First-principles data

1. gaseous CrH2, name: chromium dihydride: ωB97M-V//ωB97X-D3(BJ) Cr 3d share of the extra electron's orbital in the relaxed anion 60 %, Cr 4s share of the extra electron's orbital in the relaxed anion 39 %, root-mean-square radius of the extra electron's orbital in the relaxed anion 1.6 Å
2. gaseous CrOF, name: fluorooxochromium: ωB97M-V//ωB97X-D3(BJ) Cr 3d share of the extra electron's orbital in the relaxed anion 46 %, O 2p share of the extra electron's orbital in the relaxed anion 42 %, share of the extra electron's orbital in the relaxed anion that lies outside the free atoms' occupied shells 9 %, root-mean-square radius of the extra electron's orbital in the relaxed anion 1.4 Å
3. gaseous CrOBr2, name: dibromooxochromium: ωB97M-V//ωB97X-D3(BJ) Cr 3d share of the extra electron's orbital in the relaxed anion 48 %, O 2p share of the extra electron's orbital in the relaxed anion 41 %, Br 4p share of the extra electron's orbital in the relaxed anion 5 %, share of the extra electron's orbital in the relaxed anion that lies outside the free atoms' occupied shells 6 %, root-mean-square radius of the extra electron's orbital in the relaxed anion 1.4 Å